Computed values

PBEsol predicts that the band of the Si-O stretch of O bonded to Al and Si (mixed with the Al-O stretch of O bonded to Al and Si; one mode per cell) at the reacting site before the step Al-O-H* + HfCl4 → Al-O-HfCl3* + HCl (earlier: AlMe3 monomer binds at O-H and loses Me as CH4, then H2O replaces the grafted group's Me with OH, releasing CH4 (twice)) on hydroxylated α-cristobalite SiO₂(101) (single silanols, 4.9 OH/nm²) (1.6 nm² cell) (remark: not checked against measurements; rough, from few k-points) has an infrared band strength per cell, summed over the two in-plane axes of 240 km/mol. PBEsol gives the band of the Si-N stretch of NH2 bonded to Si (3 modes per cell) at the reacting site after the step N-H* + MoO2Cl2 → N-MoO2Cl* + HCl on Si(100)-(2×1):H,NH₂ (one of each per dimer, NH₂ at the same end of every dimer in a row) (1.2 nm² cell) (remark: not checked against measurements; the product may have lower forms) an integrated IR absorption intensity per cell, polarised along the surface normal of 6.7 km/mol. PBEsol predicts that the band of the antisymmetric N-H stretch of NH2 bonded to Hf (2 modes per cell) at the reacting site after the step N-Hf(NH2)(NMe2)2* + NH3 → N-Hf(NH2)2(NMe2)* + HNMe2 (earlier: Hf(NMe2)4 binds at N-H and loses NMe2 as HNMe2, then NH3 replaces the grafted group's NMe2 with NH2, releasing HNMe2) on β-Si₃N₄(0001) with 6.0 NH₂/nm² and 6.0 NH/nm² (1.5 nm² cell) (remark: not checked against measurements; another conformer than in r2SCAN+rVV10; the product may have lower forms; rough, from few k-points) has an infrared band strength per cell, summed over the two in-plane axes of 5.9 km/mol.